Formula, Space group, System, expt., Theory, Remark, Result
BiOI, Pnma, -, -, r²SCAN+rVV10, without LO-TO splitting, maximum zone-center phonon frequency (no LO-TO splitting) 497 1/cm
PbV2O6, C2/m, -, -, r2SCAN, -, net magnetic moment μ 0.00 μB/atom
KSi₂N₃, Cmc2₁, -, -, r2SCAN, -, crystallographic density Dx 3.40 g/cm³; energy above the convex hull of competing phases 21 meV atom⁻¹; cohesive energy (E_coh) 5.21 eV/atom
ThRuH₃, Pm3̄m, -, -, PBE, -, average volume per atom 10.6 Å^3/atom
SiClF₂, P1̄, -, -, "r²SCAN+rVV10 with independent particles and HSE06's gap, where absorption reaches 1 per μm", "by direct transitions alone, 0.20 eV above the indirect gap", threshold energy hν for an absorption coefficient of 1 per micron 2.88 eV
RbVBr₃, P6₃/mmc, -, "ordered moment = 1.53 μB (for V, neutron diffraction)", r²SCAN+U+rVV10, -, max. atomic moment 2.54 μ_B; magnetization 0.00 T; FM stabilisation energy against the most favourable competing order -95 meV per magnetic atom
Li₂MgGeO₄ (lithium magnesium germanate), P4₁22, -, -, r2SCAN, without LO-TO splitting, maximum zone-center phonon frequency (no LO-TO splitting) 707 1/cm
LaBi₃O₄S₂, C2/m, -, -, r2SCAN, -, average volume per atom 18.3 Å^3/atom
Ca4Ga3Si5, Fmm2, temperature: 300, -, "self-consistent phonons (a learned potential corrected by r²SCAN, on DFT's structure as the potential relaxed it when warm)", -, "lattice anharmonicity σ at room temperature (SCPH with an r²SCAN-corrected force field, zero-point effects omitted) 0.41"
ZnAlSbSe, Pmm2, -, -, HSE06, -, calculated lowest direct bandgap 1.23 eV; crystallographic density Dx 4.64 g/cm³; energy above the convex hull of competing phases 27 meV atom⁻¹
Cd₆Ti₆TeO₂₀, P1, -, -, r2SCAN, -, crystallographic density Dx 5.96 g/cm³; energy above the convex hull of competing phases 67 meV atom⁻¹; cohesive energy (E_coh) 5.19 eV/atom
Sn₃SeS₂, P2₁, -, -, HSE06, -, net magnetic moment μ 0.00 μB/atom
LiPd2Al, Fm-3m, -, -, "r²SCAN, from the optical spectrum", -, Drude plasma frequency 7.37 eV
YAl₂C₂, P3̄m1, -, -, r2SCAN, -, average volume per atom 12.8 Å^3/atom
Lu₃In₃SnTe₇, R3, -, -, r²SCAN+rVV10, -, net magnetic moment μ 0.00 μB/atom
Li₂GaAlO₄, P2/m, -, -, HSE06, -, average volume per atom 8.4 Å^3/atom